Calculated properties

## GeO₂ glass, reaction Ge-O + CH3OH → Ge-OCH3 + H-O of one molecule with one Ge-O bond, initial state with the molecule next to one representative site: d(Ge–O) = 1.76 Å, ∠Ge–O–Ge = 126°, attacked Ge neighbors 4 O, leaving O neighbors 2 Ge
r2SCAN+rVV10 results
remark: a learned potential made the glass
distance between the attacked Ge and the leaving O: 1.78 Å
distance between the attacked Ge and the O of the molecule: 2.16 Å
distance d(O–H) between the molecule's O and the H being transferred: 0.98 Å
distance between the leaving-group oxygen and the transferring hydrogen: 2.93 Å